DFT results

Crystal  Symmetry  Theory  Remark  Result
Zr2SeTe2S  Cm  r²SCAN+D3(BJ)  -  Hill shear modulus 19.75 GPa; modulus of elasticity (Hill average) 48.15 GPa; energy of mixing ΔE_mix (reference states: Zr2SeTe3 and Zr2SeS3, both in space group Pm) 2.126 meV per atom; Poisson's ratio (Hill) 0.219
RhZnSn  F-43m  PET-OMAD-S (machine-learned potential)  -  Hill shear modulus 18.76 GPa; modulus of elasticity (Hill average) 53.27 GPa; elastic constant C11 132.3 GPa; elastic constant C12 99.41 GPa; elastic constant C44 20.47 GPa; Poisson's ratio (Hill) 0.420
HgZn2SSe2  Cm  Stillinger-Weber (force field)  -  Hill shear modulus 27.12 GPa; modulus of elasticity (Hill average) 71.99 GPa; Poisson's ratio (Hill) 0.327; longitudinal sound velocity vl (polycrystalline) 4.145 km/s; polycrystalline shear wave velocity 2.100 km/s; θD from elastic constants 244.8 K
H6SeSBr2  R3m  PET-MAD-S 1.6+D3(BJ) (machine-learned potential)  doubtful: it relaxed to a cell whose proportions differ from the given one's by over 8%  Hill shear modulus 6.24 GPa; modulus of elasticity (Hill average) 16.42 GPa; elastic constant C11 33.75 GPa; elastic constant C12 15.16 GPa; elastic constant C13 13.20 GPa; elastic constant C33 11.80 GPa